Simulation summary

PBE gives neutral P on the B site (site 2 of 2) in trigonal Ga4B2P5Sb [P3m1] (supercell size: 36 atoms) a DOS within ~0.4 eV of EF of 0.134 states/eV per atom. PBE predicts that tetragonal Li2MnNiO4 [I-4m2] has a DOS within ~0.4 eV of EF of 0.249 states/eV per atom, a spin polarisation near the Fermi level of 26.16 % and a largest single-site spin moment (m_max) of 3.270 μB. PBEsol predicts that neutral vanadium on the Ta site in cubic TaV4Mo [F-43m] (supercell size: 24 atoms) has a DOS within ~0.4 eV of EF of 0.718 states/eV per atom. PBEsol gives hexagonal WN [P6_3mc] a DOS within ~0.4 eV of EF of 0.655 states/eV per atom. PBEsol predicts that a Co-for-Pd substitution (next to 4 Ni and 8 Pd) in monoclinic Pd3Ni5 [Pm] (x_Co = 16.7%) has a DOS within ~0.4 eV of EF of 1.566 states/eV per atom, a spin polarisation near the Fermi level of -68.40 %, a total magnetic moment per cell of 10.27 μB and a largest single-site spin moment (m_max) of 1.929 μB. AM05 gives trigonal LiTi3S6 [P-3m1] a DOS within ~0.4 eV of EF of 0.348 states/eV per atom. PBEsol gives neutral C on the Ge site in rhombohedral Si2CGe [R3m] (supercell size: 28 atoms) a DOS within ~0.4 eV of EF of 0.228 states/eV per atom. rSCAN predicts that tetragonal W7Mo [P-4m2] has a DOS within ~0.4 eV of EF of 0.406 states/eV per atom. SCAN gives a W-for-Hf substitution in hexagonal Ta2Hf2CN3 [P-6m2] (1 of 8 replaced) a DOS within ~0.4 eV of EF of 0.297 states/eV per atom. PBEsol gives trigonal ZrTaC2 [P-3m1] a DOS within ~0.4 eV of EF of 0.252 states/eV per atom. TPSS gives tetragonal ZrHfN2 [P4/mmm] a DOS within ~0.4 eV of EF of 0.306 states/eV per atom. r²SCAN predicts that the neutral P self-interstitial in tetragonal ZrCuSiP [P4/nmm] (supercell size: 32 atoms) has a DOS within ~0.4 eV of EF of 0.291 states/eV per atom. PBEsol predicts that tetragonal Mn3CuAs2 [P4mm] has a DOS within ~0.4 eV of EF of 0.631 states/eV per atom, a spin polarisation near the Fermi level of -27.80 % and a largest single-site spin moment (m_max) of 3.066 μB. r²SCAN predicts that a neutral Si vacancy (next to 6 Si, 4 Ti and 2 Zr) in orthorhombic ZrTi3Si8 [Amm2] (supercell size: 36 atoms) has a DOS within ~0.4 eV of EF of 0.285 states/eV per atom. PBE gives trigonal CoRh2Al3 [P-3m1] (remark: doubtful) a DOS within ~0.4 eV of EF of 0.357 states/eV per atom. PBEsol predicts that TaNb3V2C6 [C2/m] has a DOS within ~0.4 eV of EF of 0.424 states/eV per atom.